DFT results

Formula; Space group; Case; Theory; Electron affinity [eV]
Ba9La2S12; C2/m; (101) surface, ending in 2 S over Ba9La2S8, from the bulk band edges; r2SCAN+rVV10; 2.25
CsZn2HP2O8; Cmce; (110) surface, ending in O (out of PO) over O, P (out of PO) and O, from the bulk band edges; DFT-r2SCAN; 3.00